Calculations on Mg₄NiPd₃ (space group R3̄m, #166) with r²SCAN yield a lightness in the CIE L*a*b* color space of 85, a colour parameter a* of -1, a CIELAB b* of 12 and a C* (CIELAB color) of 12.
Calculations on Ag₂Au₃Ge (space group Cmmm, #65) with r²SCAN yield a lightness in the CIE L*a*b* color space of 87, a colour parameter a* of 1, a CIELAB b* of 7 and a C* (CIELAB color) of 7.
With r²SCAN, we obtain for Ti₂IrPdCu₂Al₂ (space group P4̄m2, #115) a lightness in the CIE L*a*b* color space of 75, a colour parameter a* of 2, a CIELAB b* of 10 and a C* (CIELAB color) of 11.
With r²SCAN+rVV10, we obtain for Ba₂Rh₃AgBi₄ (space group P4̄m2, #115) a lightness in the CIE L*a*b* color space of 70, a colour parameter a* of 5, a CIELAB b* of 15 and a C* (CIELAB color) of 15.
With r²SCAN, we obtain for PtGaSb (space group F-43m) a lightness in the CIE L*a*b* color space of 76, a colour parameter a* of -4, a CIELAB b* of -6 and a C* (CIELAB color) of 7.
With r²SCAN, we obtain for Mg₃Ag₄Ga (space group R3̄m, #166) a lightness in the CIE L*a*b* color space of 84, a colour parameter a* of 1, a CIELAB b* of -8 and a C* (CIELAB color) of 8.
With r²SCAN, we obtain for Mg₈Zr (space group I4/mmm, #139) a lightness in the CIE L*a*b* color space of 89, a colour parameter a* of 0.00, a CIELAB b* of -2 and a C* (CIELAB color) of 2.
With r²SCAN, we obtain for SrRhZn₃ (space group C2/m, #12) a lightness in the CIE L*a*b* color space of 80, a colour parameter a* of 1, a CIELAB b* of 4 and a C* (CIELAB color) of 4.
With r²SCAN, we obtain for CrMnFeAl (space group R3m, #160) a lightness in the CIE L*a*b* color space of 80, a colour parameter a* of -2, a CIELAB b* of 4 and a C* (CIELAB color) of 4.
Calculations on Hf₂ZnIn (space group P4/mmm, #123) with r²SCAN yield a lightness in the CIE L*a*b* color space of 73, a colour parameter a* of 4, a CIELAB b* of -1 and a C* (CIELAB color) of 4.
Calculations on SrAuIn (space group P-62m) with r²SCAN yield a lightness in the CIE L*a*b* color space of 81, a colour parameter a* of 3, a CIELAB b* of 7 and a C* (CIELAB color) of 8.
Calculations on HfFe4P12 (space group Im-3) with r²SCAN yield a lightness in the CIE L*a*b* color space of 73, a colour parameter a* of 1, a CIELAB b* of -1 and a C* (CIELAB color) of 1.
Calculations on Sc3Cu4Si4 (space group Immm) with r²SCAN yield a lightness in the CIE L*a*b* color space of 71, a colour parameter a* of 4, a CIELAB b* of 2 and a C* (CIELAB color) of 5.
With r²SCAN, we obtain for Sc2V2C3 (space group C2/m) a lightness in the CIE L*a*b* color space of 72, a colour parameter a* of 0.00, a CIELAB b* of 9 and a C* (CIELAB color) of 9.
With r²SCAN, we obtain for La2Rh2AsPO2 (space group P4mm) a lightness in the CIE L*a*b* color space of 68, a colour parameter a* of -3, a CIELAB b* of 3 and a C* (CIELAB color) of 5.
With r²SCAN, we obtain for Ti2Rh2Zn (space group Immm) a lightness in the CIE L*a*b* color space of 76, a colour parameter a* of 0.00, a CIELAB b* of -5 and a C* (CIELAB color) of 5.
Calculations on Au3AlSn2 (space group Pm) with r²SCAN yield a lightness in the CIE L*a*b* color space of 91, a colour parameter a* of 0.00, a CIELAB b* of 2 and a C* (CIELAB color) of 2.
With r²SCAN, we obtain for Sc₂SnS (space group R3̄m, #166) a lightness in the CIE L*a*b* color space of 80, a colour parameter a* of -2, a CIELAB b* of 8 and a C* (CIELAB color) of 8.
With r²SCAN+rVV10, we obtain for Au₂BiTe (space group R3̄m, #166) a lightness in the CIE L*a*b* color space of 88, a colour parameter a* of 1, a CIELAB b* of 0.00 and a C* (CIELAB color) of 1.
With r²SCAN, we obtain for HfZrZn17 (space group R3m) a lightness in the CIE L*a*b* color space of 80, a colour parameter a* of 1, a CIELAB b* of 0.00 and a C* (CIELAB color) of 1.
With r²SCAN, we obtain for Y₄Mg (space group I4/mmm, #139) a lightness in the CIE L*a*b* color space of 77, a colour parameter a* of -2, a CIELAB b* of -3 and a C* (CIELAB color) of 4.
With r²SCAN, we obtain for Zr2PtGa8 (space group P4/mmm) a lightness in the CIE L*a*b* color space of 80, a colour parameter a* of 0.00, a CIELAB b* of 2 and a C* (CIELAB color) of 2.
Calculations on Pd2PtTe2 (space group Ibam) with r²SCAN yield a lightness in the CIE L*a*b* color space of 77, a colour parameter a* of 2, a CIELAB b* of 6 and a C* (CIELAB color) of 6.
Calculations on Sc₈PTe₃Se₃ (space group R3̄m, #166) with r²SCAN yield a lightness in the CIE L*a*b* color space of 64, a colour parameter a* of 11, a CIELAB b* of 11 and a C* (CIELAB color) of 16.